Calculated properties

compound & symmetry & theory & remark & E_form [eV/atom] & observed \\
\hline
Ga4Na4SSe7 & P3m1, #156 & PBE+D3(BJ) & - & -0.2 & - \\
GeHf5N8 & Pm & PET-OMat-S+D3(BJ) (machine-learned potential) & - & -1.4 & - \\
Sr2SnTiO6 & I4/m & GGA-PBEsol & - & -2.8 & - \\
FeSe & P4/nmm, #129 & MACE-MPA-0 (machine-learned potential) & doubtful: it includes the strain energy of another functional's geometry & -0.3 & formation enthalpy -75.3 kJ/mol (298 K) \\
AlBP2 & P3m1, #156 & PET-MAD-S 1.6 (machine-learned potential) & - & -0.3 & - \\
TaTiAlO6 & P42nm, #102 & MACE-MPA-0+D3(BJ) (machine-learned potential) & - & -3.2 & - \\
Al3Te2S & P-3m1 & SevenNet-l3i5 (machine-learned potential) & - & -0.2 & - \\
Co2AgAl & P-6m2 & SCAN & doubtful: it includes the strain energy of another functional's geometry & 0.0 & - \\